Calculated properties

Within DFT (r2SCAN), SrKF3 [Pnma, No. 62] is found to have a V/N of 18.9 Å³ per atom. C18H22N4O8 [P-1, No. 2] was studied in r²SCAN+rVV10, where its hole effective mass at 16° from the normal to the ab plane equals 2.9 m₀ and its m_h* (15° from b) equals 20 m₀. Within DFT (r2SCAN), NiK2P2 [Cmcm, No. 63] is found to have a bulk modulus B_0 of 27 GPa. Within DFT (r2SCAN), Ga2Pd4ZrSc [P-6m2, No. 187] is found to have a R at λ = 450 nm of 49 %, a R at λ = 550 nm of 40 %, a R at λ = 633 nm of 35 % and a R at λ = 650 nm of 38 %. Ca2SrAsN [P4/mmm, No. 123] was studied in DFT (r2SCAN), where its rigidity modulus equals 50.8 GPa, its Young modulus equals 119 GPa, its transverse contraction ratio equals 0.17, its crystal density equals 3.71 g/cm^3, its modulus of hydrostatic compression equals 60.9 GPa and its elastic anisotropy index Aᵁ equals 0.14. Within DFT (r2SCAN), PdFeTa2 [P4/mmm, No. 123] (remark: metallic, and in good metals electrons carry most of the heat) is found to have a B/G ratio of 2.94, a longitudinal wave velocity of 4.60 km/s, a transverse sound velocity of 2.23 km/s, a Debye-averaged speed of sound of 2.50 km/s, a T_D of 300 K and a minimal lattice thermal conductivity (k_min) of 0.82 W/m-K. Within DFT (r2SCAN), ZnAu4La2Ge3 [P-4m2, No. 115] is found to have a Fermi-level DOS including spin-orbit effects of 0.36 per eV per atom. Rb2TlAlSb2 [Ibam] was studied in r²SCAN+rVV10, where its electron band mass equals 0.37 m₀. Within DFT (r2SCAN), Mo2Rh2Pt [C2/c] is found to have a 4d orbital population per Mo atom (occupied states) of 5.1, a Mo 4d-band center vs. E_F (occupied states) of -2.85 eV, a 4d orbital population per Rh atom (occupied states) of 8.2, a Rh 4d-band center vs. E_F (occupied states) of -3.18 eV, a 5d orbital population per Pt atom (occupied states) of 8.8 and a Pt 5d-band center vs. E_F (occupied states) of -4.27 eV. Within DFT (r2SCAN), Mg8Au2Ge [Immm] is found to have a R at λ = 450 nm of 69 %, a R at λ = 550 nm of 65 %, a R at λ = 633 nm of 58 % and a R at λ = 650 nm of 56 %. Ru4Sc3Sb [R-3m, No. 166] was studied in DFT (r2SCAN), where its Fermi-level DOS including spin-orbit effects equals 0.59 per eV per atom. Within r²SCAN+U+rVV10, VCs2Br2Cl4 [I4/mmm, No. 139] is found to have an electron band mass of 3.60 m₀.